Task: estimate the DFT (PBEsol) result for the (11-20) face of trigonal Ru2SrO6 in P-31m (7.9 Å slab).
Answer: work function Φ 5.21 eV

Task: estimate the r2SCAN meta-GGA result for the (110) face of monoclinic Pt2La3Si4 in C2/m (7.8 Å slab).
Answer: work function Φ 3.44 eV

Q: What does HSE06 hybrid DFT give for the (110) face of tetragonal Zn5La4Ca in P4/mmm (10.4 Å slab)?
A: The work function Φ is 2.97 eV.

Q: What does r2SCAN meta-GGA give for the (100) face of orthorhombic Pd2MgCa2 in Immm (4.3 Å slab)?
A: The work function Φ is 3.19 eV.

Q: What does DFT (PBEsol) give for the (100) face of tetragonal Ir2FeW in I4/mmm (5.7 Å slab)?
A: The work function Φ is 5.06 eV.

Task: estimate the MS-PBEl result for Re substituting for Mo (site 2 of 2) in a sheet of Nb2WMo2S10 (1 in 4).
Answer: work function Φ 5.81 eV

Q: What does HSE06 hybrid DFT give for the (110) face of tetragonal In4MgCa3 in P4/mmm (7.9 Å slab) (remark: doubtful: the cell's symmetry or starting geometry may have kept it from a lower structure)?
A: The work function Φ is 3.49 eV.

Q: What does HSEsol give for a sheet of HfTaSe2Te2 in P2/m (3 layers) (remark: doubtful)?
A: The work function Φ is 4.71 eV.